crystal, system, theory, remark, result
Al(N(CH3)2)(C2H5)2 adsorbed on Al/Sc-terminated Al3Sc(111), -, detailed balance with unit sticking on rev-vdW-DF2, this method missed its lab check on binding energies, lg(k_des/s⁻¹) at T = 200 °C 0.4; lg(k_des/s⁻¹) at T = 300 °C 3.7; lg(k_des/s⁻¹) at T = 400 °C 6.1
MFM capacitor of tetragonal (P4mm) BaTiO3 (001) with its Co-terminated CoAl(001) top and bottom electrodes shorted, "16 cation planes thick, ending in TiO2 below and BaO above, CsCl-type CoAl strained to fit the film, abrupt single-domain model, polarized toward the top interface, planes counted from the interface that the polarization points away from", r2SCAN+rVV10, not checked against measurements, PDOS of cation plane 1 at the Fermi level 0.19 per eV per cation; PDOS of cation plane 2 at the Fermi level 0.0073 per eV per cation; PDOS of cation plane 3 at the Fermi level 0.016 per eV per cation; PDOS of cation plane 4 at the Fermi level 0.00024 per eV per cation; PDOS of cation plane 5 at the Fermi level 0.0016 per eV per cation; PDOS of cation plane 6 at the Fermi level 2.2e-05 per eV per cation
gaseous CH3N(CH2)CH2CH3, -, ωB97M-V//ωB97X-D3(BJ), not checked against measurements, adiabatic IP 5.39 eV
Si(001)-(2×1):H with one Ge atom at the nearest non-bonded equivalent top-layer site to the reaction site, "reaction H* + H* → H2(g) (recombinative desorption) at the two atoms of one dimer (Si-H and Si-H), 2.36 nm² simulation cell", HSE06-D3(BJ)//r2SCAN+rVV10 with a ωB97M-V cluster correction, not checked against measurements, "energy change of reaction, final state = separated products 2.30 eV; reaction energy to the adsorbed products, before desorption 2.22 eV; energy required to desorb the gaseous product 0.08 eV"